Computed values

| Formula | System | Theory | Remark | Result |
|---|---|---|---|---|
| WF<sub>6</sub> adsorbed on amorphous Al<sub>2</sub>O<sub>3</sub> with 7.2 F per nm² | non-dissociative adsorption, θ = 0.90 nm⁻² | r²SCAN+rVV10 | one small patch, and a learned potential made the glass; the surface is metastable, as it has a lower form; a bond of the surface opens | shortest F(adsorbate)-Al(surface) bond length 1.74 Å; shortest W(adsorbate)-O(surface) bond length 1.79 Å; largest Δd(W-F) on adsorption 0.281 Å |
| adsorbed F atom on the Al-terminated RuAl(100) surface precovered with 5.6 CH<sub>3</sub>/nm² | slab area 1.07 × 10⁻¹⁴ cm² per cell | rev-vdW-DF2 | - | shortest adsorbate-to-substrate F–Al bond distance 1.70 Å |
| PF on the Al/Ir-terminated (110) surface of IrAl | - | rev-vdW-DF2 | an adsorbate has partly split | shortest adsorbate-to-substrate F–Al bond distance 1.79 Å; shortest adsorbate-to-substrate P–Ir bond distance 2.30 Å; shortest adsorbate-to-substrate P–Al bond distance 2.72 Å; F–P bond length in the adsorbate 2.13 Å |